According to optB88-vdW, NaLi2LaBi2 (P-3m1, no. 164) (remark: doubtful: the gap is so narrow that the bands may be inverted) has an effective mass of electrons of 0.37 m0. According to HSE06, Sr2SiGeH12 (R-3m, no. 166) (+1.2% equibiaxial strain in (0001)) has an effective mass of electrons of 0.31 m0. At the HSE06 level, MgHg2ZnTe4 (Pmm2, no. 25) (-3% [001] uniaxial strain) shows an effective mass of electrons of 0.09 m0. At the r2SCAN+D3(BJ) level, C3H5NTe2 (P-1, no. 2) shows an effective mass of electrons of 1.14 m0. According to MGGAC, Ca6SO2F6 (P-31m, no. 162) has an effective mass of electrons of 0.61 m0. According to optB86b-vdW+U, Ag2InAlSSe3 (P1, no. 1) has an effective mass of electrons of 0.10 m0. According to r²SCAN, LiBSe2 (I-42d) (-1.5% uniaxial strain along [001]) has an effective mass of electrons of 0.40 m0. According to PBEsol, CaPbTe2 (P4/mmm, no. 123) has an effective mass of electrons of 0.12 m0. At the PBEsol level, Mg2ZrPbO6 (R3) shows an effective mass of electrons of 0.51 m0. According to r²SCAN, ScSeF (P63mc) has an effective mass of electrons of 1.76 m0. According to r²SCAN, InGa5P3As3 (Pmm2, no. 25) has an effective mass of electrons of 0.08 m0. At the r2SCAN+D3(BJ) level, Al2Se3S2 (Cm, no. 8) (-2% [010] uniaxial strain) shows an effective mass of electrons of 0.64 m0. According to SCAN, AgAlZrSe4 (I-4, no. 82) has an effective mass of electrons of 0.83 m0. According to HSE06, ReO3-type tungstia (at 5 GPa) (remark: doubtful) has an effective mass of electrons of 0.26 m0. Measurements on WO3 (P21/c) at ambient pressure find an electron mass of 0.9 m_e (298 K, approximate value). At the r²SCAN level, LiNb13O33 (C2/m, no. 12) ([100]–[010] shear strain: +1.5%) (remark: doubtful: the cells may differ in a second way, such as a distortion that only some of them made, so their differences needn't come from the stated change) shows an effective mass of electrons of 0.89 m0. At the vdW-DF-cx level, CuMg2GaTe4 (I-42m, no. 121) shows an effective mass of electrons of 0.12 m0. At the r2SCAN+D3(BJ) level, InSH (Pm) (+2% uniaxial strain along [001]) shows an effective mass of electrons of 0.32 m0. At the r2SCAN+D3(BJ) level, thiourea (thiocarbamide) phase VI (Pnma, no. 62) (at 1.5 GPa) shows an effective mass of electrons of 1.68 m0. According to rev-vdW-DF2, SbAs7O12 (P1, no. 1) has an effective mass of electrons of 1.23 m0. According to r2SCAN+D3(BJ), elemental nitrogen (Immm, no. 71) has an effective mass of electrons of 1.92 m0. At the LDA level, FeN3O3Br (P63mc) (at 1 GPa) (remark: doubtful) shows an effective mass of electrons of 4.12 m0. According to PBEsol, RbF5 (I41/amd, no. 141) (fixed KF5 cell) has an effective mass of electrons of 0.42 m0. According to PBEsol, Hf2RuPdAs2 (I-42d, no. 122) (remark: doubtful: the gap is so narrow that the bands may be inverted) has an effective mass of electrons of 0.15 m0. According to PBEsol, WGeO4 (Pnna) (-2% biaxial strain in the (001) plane) has an effective mass of electrons of 1.80 m0.